Computed values

Q: What does r²SCAN+rVV10 give for SiMe3(OMe) adsorbed on bare Mo(110) (molecular adsorbate, areal density 0.89 nm⁻²)?
A: The shortest O_ads–Mo_surf bond distance is 2.33 Å, the largest Δr(Si–O) upon adsorption is 0.054 Å, the largest Δr(C–O) upon adsorption is 0.023 Å and the largest Δr(C–H) upon adsorption is 0.019 Å.